DFT results

With CCSD(T) with measured sublimation enthalpies, we obtain for the overall reaction IrH(PF$_{3}$)$_{4}$(g) + (1/2)CH$_{3}$OH(g) → Ir(s) + 4PF$_{3}$(g) + (1/2)CH$_{4}$(g) + (1/2)H$_{2}$O(g) a reaction enthalpy at 298 K of 1.98 eV.
With ωB97M-V with measured sublimation enthalpies, we obtain for the reaction Rh(EtCp)(CO)2(g) + 37/2 O3(g) → Rh(s) + 7 CO2(g) + 2 CO(g) + 37/2 O2(g) + 9/2 H2O(g) (remark: this method missed its lab check) a reaction enthalpy at 298 K of -74.45 eV.
With ωB97M(2) with measured sublimation enthalpies and rev-vdW-DF2's formation energy of the solid, we obtain for the reaction Ru(acac)3(g) + SiH3N(CH3)2(g) → RuSi(s) + 6/5 CH2CCCCH2(g) + CH3NCH2(g) + 3 CH3CHO(g) + 3 CO(g) + 41/10 H2(g) (acac: acetylacetonate) (remark: the same calculation in ωB97M-V missed its lab check) a reaction enthalpy at 298 K of 8.42 eV.
Calculations on the reaction Co(CH2CHCH2)(CO)3(g) + Si2H6(g) → CoSi2(s) + CH3CHCH2(g) + 3 CO(g) + 5/2 H2(g) with ωB97M(2) with measured sublimation enthalpies and rev-vdW-DF2's formation energy of the solid (remark: the same calculation in ωB97M-V missed its lab check) yield a reaction enthalpy at 298 K of 1.34 eV.
Calculations on the reaction MoO2Cl2(g) + 5 SiH2I2(g) → MoSi2(s) + SiCl2(g) + 2 SiO(g) + 5 H2(g) + 5 I2(g) with CCSD(T) with measured sublimation enthalpies and rev-vdW-DF2's formation energy of the solid yield a reaction enthalpy at 298 K of 7.28 eV.
Calculations on the reaction TiF4(g) + 3 SiCl4(g) + 6 H2(g) → TiSi2(s) + SiF4(g) + 12 HCl(g) with ωB97M(2) with measured sublimation enthalpies and rev-vdW-DF2's formation energy of the solid (remark: the same calculation in ωB97M-V missed its lab check) yield a reaction enthalpy at 298 K of 7.12 eV.
With ωB97M(2) with measured sublimation enthalpies and rev-vdW-DF2's formation energy of the solid, we obtain for the reaction 1/2 [NiCl2]2(g) + 3 SiH4(g) → NiSi2(s) + SiCl2(g) + 6 H2(g) (remark: the same calculation in ωB97M-V missed its lab check) a reaction enthalpy at 298 K of -1.82 eV.
Calculations on the reaction 3 Ir(acac)(CO)2(g) + SiHCl3(g) + H2(g) → Ir3Si(s) + 3 CH3C(O)CHCCH2(g) + 3/2 CO2(g) + 9/2 CO(g) + 3 HCl(g) + 3/2 H2O(g) (acac: acetylacetonate) with ωB97M(2) with measured sublimation enthalpies and rev-vdW-DF2's formation energy of the solid (remark: the same calculation in ωB97M-V missed its lab check) yield a reaction enthalpy at 298 K of 9.15 eV.